Simulation summary

With DFT-r2SCAN, we obtain for cubic TiNbCo4 (F-43m) (m/n superlattice, m = 1, n = 1) a D(E) averaged from about 0.4 eV below to about 0.4 eV above EF of 1.202 states/eV per atom, a spin polarisation near the Fermi level of 4.86 % and a maximum local spin moment of 1.446 Bohr magnetons.
With HISS+SOC, we obtain for tetragonal La2CoPdGe4Si2 (P4mm) (m/n superlattice, m = 1, n = 1) a D(E) averaged from about 0.4 eV below to about 0.4 eV above EF of 0.264 states/eV per atom.
Calculations on Ti2Al2N (R-3m) with DFT-PBEsol yield a D(E) averaged from about 0.4 eV below to about 0.4 eV above EF of 0.544 states/eV per atom.
Calculations on monoclinic Ag2ZnCdInGa (Pm) (m/n superlattice, m = 1, n = 1) with DFT (LDA) yield a D(E) averaged from about 0.4 eV below to about 0.4 eV above EF of 0.305 states/eV per atom.